According to r2SCAN+D4, MgGaAlSeSTe2 (P1) (biaxially strained by +1% in the (010) plane) has an orientationally averaged electronic relative permittivity εr,∞ of 5.997 and a static refractive index n(0) averaged over directions of 2.449.

According to AM05, RhPtCuAl (Pmmm) has an E_form of -0.61 eV/atom.

At the r²SCAN level, Mg4Rh4PbSi3 (I4mm) shows a lowest ω_opt(Γ) (< 0 if imaginary) of 62.76 cm-1.

According to GGA-PBEsol, Ta2Cu (I4/mcm) (remark: without LO-TO splitting) has a highest phonon wavenumber at q = 0 (without LO–TO splitting) of 326 cm-1.

According to PET-OMat-S (machine-learned potential), Ba2PtH4 (I4/mmm) has a Voigt–Reuss–Hill shear modulus of 11.04 GPa, an E_Hill of 29.94 GPa, an elastic stiffness coefficient c11 of 65.15 GPa, an elastic stiffness coefficient c12 of 19.31 GPa, an elastic stiffness coefficient c13 of 23.37 GPa and an elastic stiffness coefficient c33 of 49.80 GPa.

According to GGA-PBEsol, In4NP3 (Amm2) (remark: without LO-TO splitting) has a highest phonon wavenumber at q = 0 (without LO–TO splitting) of 445 cm-1.

According to PBEsol+DMFT, Ni5Al3 (Cmmm) (biaxially strained by -1% in the (100) plane) has a largest long-lived d-shell local moment in the paramagnetic state of 0.066 μ_B, a largest instantaneous d-shell magnetic moment of 0.983 μ_B and a mass enhancement factor of 1.282.

According to r²SCAN, CdSnSeO6 (P312) has a cell volume per atom of 12.1 Å^3/atom.

At the WC level, YTa2Ge2 (I4/mmm) shows a N(E) within ~0.2 eV of EF of 0.298 states/eV per atom.

According to MS0, TaCo2Sb2 (P-3m1) has a cell volume per atom of 20.0 Å^3/atom.

According to PET-OMAD-S (machine-learned potential), B2AsP (Cm) has a longitudinal sound velocity vl (polycrystalline) of 8.595 km/s, a S-wave velocity of the polycrystalline material of 5.333 km/s and a Debye characteristic temperature from elastic data of 752.7 K.

At the rVV10 level, HfSeH2 (R-3m) (biaxially strained by -2% in the (0001) plane) (remark: without LO-TO splitting) shows a highest phonon wavenumber at q = 0 (without LO–TO splitting) of 1394 cm-1.